Computed values

[r²SCAN] Ru4Al3Si (space group R-3m, no. 166): minimum Ru–Si interatomic distance = 2.50 Å, minimum Ru–Al interatomic distance = 2.53 Å
[r²SCAN] Mn2Pt5Si (space group Pbam): minimum Pt–Si interatomic distance = 2.50 Å, minimum Mn–Pt interatomic distance = 2.66 Å
[r²SCAN] Li4HfIrO6 (space group C2, no. 5): mean atomic volume = 9.5 Å³ per atom
[r2SCAN+rVV10] NbBr3Cl (space group C2/m, no. 12): effective mass of electrons at an angle of 14° to the normal of the ab plane = 1.7 m_e, electron effective mass along the b axis = 1.7 m_e, effective electron mass at 14° to the a direction = 6.1 m_e
[r²SCAN] Rb3InO3 (space group C2/m, no. 12): avg. Bader vol. (Rb) = 26.6 Å^3, avg. Bader vol. (In) = 16.3 Å^3, avg. Bader vol. (O) = 19.6 Å^3
[r²SCAN] La2Rh5P2 (space group P4/mmm): formation energy per atom = -1.01 eV/atom
[r²SCAN] La3Ga11 (space group Immm, no. 71): reflectivity for light of wavelength 450 nm = 63 %, reflectivity for light of wavelength 550 nm = 63 %, reflectivity for light of wavelength 633 nm = 65 %, reflectivity for light of wavelength 650 nm = 65 %
[r²SCAN] Ni4Ir2GaSi (space group P-4m2, no. 115): Ir spin moment magnitude (with SOC) = 0.26 μB, total spin mag. moment incl. SO coupling = 2.55 μB per formula unit
[r²SCAN] Eu3Cu2Zn2P4 (space group P-3m1, no. 164): average imaginary part of the interband relative permittivity (800–2500 nm) = 7.1
[r2SCAN+rVV10 shifted to the HSE06 gap] C15H10O6Zn (space group P2/c, no. 13): threshold energy for direct absorption of 1 per micrometer = 3.65 eV, calculated absorption onset relative to the band gap = 0.13 eV, threshold energy for direct absorption of 10 per micrometer = 4.07 eV, α_dir(589 nm) = 0.00 per μm, photovoltaic efficiency limit of a 0.5 μm film from direct optical transitions = 0.7 %
[r²SCAN] YV2Ir2 (space group I4/mmm, no. 139): L* value = 77, CIELAB red-green coordinate a* = -3, CIELAB b* = 10, CIELAB chroma C* = 11
[r²SCAN] LiMg2ScS4 (space group P2/m, no. 10): mean atomic volume = 17.6 Å³ per atom